Computed values

* Au2In2Sr (space group I4/mmm, tetragonal): DFT-r2SCAN calculated Eg 0.00 eV
* TiTa4Fe5 (space group P4/mmm): DFT-r2SCAN calculated Eg 0.00 eV
* K3O3SV (space group P21/m, monoclinic): DFT-HSE06 calculated Eg 4.34 eV
* RbPu2Br7 (space group Cmmm): DFT-HSE06 calculated Eg 3.01 eV
* PbBiPuO6 (space group P-31c): r2SCAN+U calculated Eg 1.70 eV
* BaPb2Se3 (space group Immm, orthorhombic): DFT-HSE06 calculated Eg 1.95 eV
* BeK2O10Si4 (space group P21/c, monoclinic): DFT-HSE06 calculated Eg 6.57 eV
* F4GeRb2 (space group Cmcm, orthorhombic): DFT-HSE06 calculated Eg 3.78 eV
* Cr4CuTe8Zn (space group F-43m, cubic): r2SCAN+rVV10 calculated Eg 0.00 eV
* HfVIrAl (space group F-43m): DFT-HSE06 calculated Eg 1.46 eV
* copper(II) tungstate (space group P21/c, monoclinic): DFT-HSE06 calculated Eg 2.22 eV; vs experimental value: CuWO4 (P-1): band gap 2.25 eV
* Y8Ni2Ru (space group C2/m): DFT-r2SCAN calculated Eg 0.00 eV
* O8PdRbS2 (space group C2/m, monoclinic): DFT-r2SCAN calculated Eg 0.81 eV
* Fr3Mn2O8 (space group R-3m): DFT-HSE06 calculated Eg 0.00 eV
* EuRh2GeSi (space group I4mm): DFT-HSE06 calculated Eg 0.00 eV
* ordered Cs0.5K0.5InI4 (space group R-3, rhombohedral): DFT-HSE06 calculated Eg 3.47 eV
* MgPd4Te (space group Amm2, orthorhombic): DFT-HSE06 calculated Eg 0.00 eV
* Ce4N2STe2 (space group C2/m, monoclinic): DFT-r2SCAN calculated Eg 0.00 eV
* Br6LaLiNa2 (space group R3, rhombohedral): DFT-HSE06 calculated Eg 5.57 eV
* C20H16Cl4 (space group P-1, triclinic): DFT-HSE06 calculated Eg 4.72 eV
* Ag4AlZn4 (space group I4/mmm, tetragonal): DFT-r2SCAN calculated Eg 0.00 eV
* Rb3SmTb2Te6 (space group C2/m, monoclinic): DFT-HSE06 (remark: 4f levels left out) calculated Eg 1.92 eV
* AlAu3Cu (space group Cmcm, orthorhombic): DFT-r2SCAN calculated Eg 0.00 eV
* FrRb7O3 (space group P3m1): DFT-HSE06 calculated Eg 0.00 eV
* ordered Mg0.75Zn0.25V2O4 (space group C2, monoclinic): r2SCAN+U calculated Eg 1.41 eV
* P3Pt7Sr2Ta (space group I-4m2, tetragonal): DFT-r2SCAN calculated Eg 0.00 eV
* Cl2Mn2O5Sr3 (space group I4/mmm, tetragonal): DFT-HSE06 calculated Eg 0.00 eV
* gamma-calcium metaphosphate (space group Cc, monoclinic): DFT-r2SCAN calculated Eg 6.49 eV
* BrEuHS (space group P63mc, hexagonal): DFT-HSE06 calculated Eg 2.81 eV
* Cs3KHg2F9 (space group P-3m1): DFT-HSE06 calculated Eg 0.00 eV
* F8Hg2RbY (space group C2/m, monoclinic): DFT-HSE06 calculated Eg 4.45 eV
* CaGaSb (space group Pnma, orthorhombic): DFT-HSE06 calculated Eg 0.42 eV